## amorphous InGaZnO4 (cooled at 3 K/ps), Zn atom (bonded to 4 O at 1.96 to 2.05 Å), defect-free, quenched sample 4
HSE06 on r2SCAN geometries results
remark: such values missed their lab check; a learned potential made the glass
quadrupole coupling C_Q of ⁶⁷Zn: -23.1 MHz